Simulation summary

Task: estimate the DFT-LDA result for a Ge2PtTi(110) slab in Pmc21, No. 26 (8.9 Å thick film).
Answer: DOS within ~0.2 eV of EF 0.614 states/eV per atom

Task: estimate the optB86b-vdW result for an AlS2Sn(100) slab in I4/mcm, No. 140 (15.6 Å thick film) (remark: doubtful).
Answer: WF 4.5 eV

Q: What does HISS give for a thin (100)-oriented layer of CaIrP (thickness ≈ 8 Å, indices referred to the ordered cell)?
A: The WF is 3.4 eV.

Task: estimate the hybrid DFT (HSE06) result for an AuBaMg2Zn(100) slab in I4mm, No. 107 (6.7 Å thick film) (remark: doubtful: it includes the strain energy of another functional's geometry).
Answer: surface formation energy 0.7 J/m^2

Task: estimate the DFT-LDA result for an atomically thin sheet of GeS5Se5Sn4 in Cm, No. 8 (2 layers thick) (remark: doubtful).
Answer: electron affinity 6.0 eV

Task: estimate the SevenNet-0 (machine-learned potential) result for Zr4CoIrPt2Cu4Al4 in I-42m.
Answer: largest normal-mode wavenumber at the simulation cell's Brillouin-zone center 280.2 cm-1 and mixing energy relative to Zr2IrPtCu2Al2 and Zr2CoPtCu2Al2 in the P-4m2 structure -3.609 meV/atom

Task: estimate the hybrid DFT (HSE06) result for neutral Mn on the Mg site in MgMn2Te4 in I41/amd, No. 141 (relative to the pure elements, supercell of 28 atoms) (remark: doubtful: it includes the strain energy of another functional's geometry).
Answer: formation energy 0.4 eV

Q: What does r2SCAN+rVV10 give for Nb2PdS2Se4 in C2/m, No. 12?
A: The DOS within ~0.2 eV of EF is 0.157 states/eV per atom.

Task: estimate the DFT (r2SCAN) result for neutral Co on the Fe site (site 1 of 2) in Co2FeZr in C2/m, No. 12 (cell size N_atoms = 36).
Answer: average outward breathing displacement of the defect's nearest neighbours -0.011 Å and maximum change in position of a host atom 0.013 Å

Task: estimate the DFT (PBEsol) result for Mn2Ni4Zn3 in C2/m.
Answer: a-axis lattice constant 7.713 Å, b lattice parameter 3.680 Å, c-axis lattice parameter 7.570 Å, density ρ 8.600 g cm⁻³, average distance from each atom to its closest neighbor 2.480 Å and angle β between the conventional lattice vectors a and c 103.6 degrees

Task: estimate the DFT (r2SCAN) result for CHf2Si in P63/mmc, No. 194.
Answer: DOS within ~0.2 eV of EF 0.321 states/eV per atom

Task: estimate the r2SCAN+D3(BJ) result for Hf substituting for Ga (site 2 of 2) in γ-GaSe in R3m (1 in 14).
Answer: energy of substitution 1.1 eV

Q: What does HSEsol give for a neutral Co vacancy in FrCoBr3 in P63/mmc (30-atom cell)?
A: The computed energy gap between occupied and unoccupied states is 0.573 eV, the total spin magnetic moment of the cell is 17 Bohr magnetons and the largest local spin magnetic moment μ_spin is 2.858 Bohr magnetons.

Q: What does DFT-LDA give for C5Si3W2 in Imm2, No. 44?
A: The DOS within ~0.4 eV of EF is 0.355 states/eV per atom.

Q: What does hybrid DFT (HSE06) give for a neutral P self-interstitial in P3Ti4 in I-43d, No. 220 (cell size N_atoms = 28)?
A: The DOS within ~0.4 eV of EF is 0.472 states/eV per atom.

Task: estimate the rVV10 result for Sb at the Pt position in PtTe4Ti in P-3m1, No. 164 (sublattice concentration 1/4).
Answer: energy of substitution 1.6 eV

Task: estimate the PBEsol+DMFT result for the (001) surface of FeAlGe in P4/nmm (10.9 Å film).
Answer: maximum dynamically screened moment of a d shell in the paramagnetic state 0.190 Bohr magnetons, highest instantaneous on-site magnetic moment of the d electrons 1.641 Bohr magnetons and ratio of the quasiparticle effective mass to the band mass 1.226

Task: estimate the DFT (PBEsol) result for Ta2NbCo9 in R-3m (remark: without LO-TO splitting).
Answer: ω_max(Γ) 297 cm-1

Task: estimate the optPBE-vdW result for Rb at the Ba position in Ba2O6RuSc in Fm-3m, No. 225 (sublattice concentration 1/6) (remark: not the ground state).
Answer: DOS within ~0.4 eV of EF 0.337 states/eV per atom, spin polarization near the Fermi level 46.90 %, total spin magnetic moment of the cell 7.498 Bohr magnetons and largest local spin magnetic moment μ_spin 1.636 Bohr magnetons

Q: What does DFT-LDA give for a sheet of GeBiTe3 in P-31m (2 layers)?
A: The ionisation energy is 5.3 eV.

Q: What does DFT-LDA give for a GeHfO4(100) slab in P-421m, No. 113 (4.6 Å thick film)?
A: The ionisation energy is 7.9 eV.

Task: estimate the WC result for CuInMg4 in C2/c, No. 15.
Answer: DOS within ~0.4 eV of EF 0.371 states/eV per atom

Task: estimate the DFT-LDA result for a neutral Ta vacancy (site 3 of 3) in C8Hf2Mo3Ta3 in P1, No. 1 (cell size N_atoms = 32) (remark: doubtful: the cells may differ in a second way, such as a distortion that only some of them made, so their differences needn't come from the stated change).
Answer: DOS within ~0.4 eV of EF 0.276 states/eV per atom

Task: estimate the DFT (PBEsol) result for the (100) surface of CsAlH2 in Cmcm (5.9 Å film).
Answer: surface formation energy 0.3 J/m^2